Calculated properties

Task: estimate the r2SCAN + T-matrix and Boltzmann transport result for interstitial Ni in 4H-SiC [P63mc] (4H polytype, charge +1, 1 unpaired electron, no free-carrier scattering, 1e20 defects/cm³) (remark: this method missed its lab check on dopants that give free carriers; the defect's scattering is probably a little low; leaves out scattering by the defect's spin or reorientation; rough, as its electronic state depends on the k-points).
Answer: mean phonon-defect scattering rate from the force-constant change alone (2 THz) 0.093 ns⁻¹, mean phonon-defect scattering rate from the force-constant change alone (3 THz) 0.55 ns⁻¹, mean phonon-defect scattering rate from the force-constant change alone (4 THz) 2.3 ns⁻¹, mean phonon-defect scattering rate from the force-constant change alone (6 THz) 23 ns⁻¹, mean phonon-defect scattering rate from the force-constant change alone (8 THz) 78 ns⁻¹ and mean phonon-defect scattering rate from the force-constant change alone (12 THz) 100 ns⁻¹

Q: What does HSE06 (partly with r2SCAN force constants) + T-matrix and Boltzmann transport give for interstitial B in diamond-cubic Ge [Fd-3m] (charge -1, no free-carrier scattering, 1e20 defects/cm³) (remark: the same calculation in r2SCAN missed its lab check on dopants that give free carriers; rough, as its electronic state depends on the k-points)?
A: The mean phonon-defect scattering rate from the force-constant change alone (0.5 THz) is 0.14 ns⁻¹, the mean phonon-defect scattering rate from the force-constant change alone (1 THz) is 3.5 ns⁻¹, the mean phonon-defect scattering rate from the force-constant change alone (1.5 THz) is 62 ns⁻¹, the mean phonon-defect scattering rate from the force-constant change alone (2 THz) is 110 ns⁻¹, the mean phonon-defect scattering rate from the force-constant change alone (3 THz) is 82 ns⁻¹ and the mean phonon-defect scattering rate from the force-constant change alone (4 THz) is 72 ns⁻¹.

Task: estimate the HSE06 (partly with r2SCAN force constants) + T-matrix and Boltzmann transport result for a Ga dopant on a Zr site (GaZr) in monoclinic ZrO₂ (charge -1, no free-carrier scattering, 1e20 defects/cm³) (remark: the same calculation in r2SCAN missed its lab check on dopants that give free carriers; the defect's scattering is probably a little low; the host's anharmonic force constants fit less well than usual).
Answer: mean phonon-defect scattering rate from the force-constant change alone (1.5 THz) 2.5 ns⁻¹, mean phonon-defect scattering rate from the force-constant change alone (2 THz) 12 ns⁻¹ and mean phonon-defect scattering rate from the force-constant change alone (4 THz) 98 ns⁻¹

Task: estimate the r2SCAN + T-matrix and Boltzmann transport result for a Ge dopant on an In site (GeIn) in ZnInGaO₄ [R3m, No. 160] (ordered model, charge +1, no free-carrier scattering, 1e20 defects/cm³) (remark: this method missed its lab check on dopants that give free carriers; the defect's scattering is probably a little low; the real, disordered material conducts heat much less well).
Answer: mean phonon-defect scattering rate from the force-constant change alone (0.5 THz) 0.0049 ns⁻¹